Within HSE06, a (010) slab of Cu₂SnTe₃ [#44] (19.3 Å slab) (remark: doubtful) is found to have a calculated bandgap of 0.24 eV.
Within HISS, a (112̄0) slab of CsTlZn₂Sb₂ [#164] (9.0 Å slab) is found to have a calculated min. direct gap of 1.191 eV.
A (110) slab of chalcopyrite ZnGeN₂ (8.0 Å slab) was studied in HSE06, where its surface energy σ equals 1.88 J/m².
A (110) slab of Pt₃PdNi₄ [#99] (3.8 Å slab) was studied in EAM (force field), where its surface energy σ equals 2.32 J/m².
A (001) slab of NaAlSe₂ [#12] (16.9 Å slab) was studied in HISS, where its calculated bandgap equals 4.03 eV.
Within r2SCAN, Ag_Si in thortveitite-type Y₂Si₂O₇ (1 of 6 replaced) is found to have a total spin magnetic moment of the cell of 1 Bohr magnetons and a maximum local spin moment of 0.324 Bohr magnetons.
Hf_Zr (site 3 of 3) in ZrNbCN [#156] (8.33% Hf-doped) was studied in PBEsol, where its density of states N(E) averaged over approximately EF ± 0.4 eV equals 0.286 states/eV per atom.
Within r²SCAN+D3(BJ)-ATM, a neutral Y vacancy (site 2 of 3) in Y5HfN6 [C2/m] (36-atom cell, from the pure elements) is found to have an energy of formation of 5.08 eV.
Mn₂₃C₆ [#225] was studied in GAM (remark: doubtful), where its density of states N(E) averaged over approximately EF ± 0.4 eV equals 0.913 states/eV per atom, its spin polarisation near the Fermi level equals 5.21 % and its maximum local spin moment equals 2.996 Bohr magnetons.
Within HSE06, a (112̄0) slab of MgCdHg₃S₅ [#160] (8.3 Å slab) is found to have an IP of 6.37 eV.
The (100) surface of La3Cu [Imm2] (7.2 Å film) was studied in r2SCAN, where its work function φ equals 2.86 eV.
Within r²SCAN+D3(BJ)-ATM, V_Cu⁰ in CuF₃ [#182] (supercell size: 24 atoms) (remark: doubtful: the cells may be in different spin or electronic states, so their differences needn't come from the stated change) is found to have a total spin magnetic moment of the cell of 1 Bohr magnetons.